Simulation summary

With revPBE+D3(BJ), we obtain for a neutral As vacancy in NaZnAs [P4/nmm] (24-atom cell) a calculated E_LUMO − E_HOMO of 0.000 eV.
Calculations on Sn2SeTe [R-3m, no. 166] with PBEsol (remark: doubtful: the k-points may have missed a band edge, or a crossing of bands) yield a calculated E_LUMO − E_HOMO of 0.077 eV.
Calculations on the point defect O_F in Na3PaF8 [I4/mmm, no. 139] (with 6.25% oxygen) with HSE06 yield a calculated E_LUMO − E_HOMO of 3.554 eV, a net spin magnetic moment per cell of 1 Bohr magnetons and a maximum local spin moment of 0.734 Bohr magnetons.
With PBE, we obtain for the neutral point defect Va_Ga in LiGaSe2 [R3m, no. 160] (simulation box of 28 atoms) a calculated E_LUMO − E_HOMO of 0.066 eV.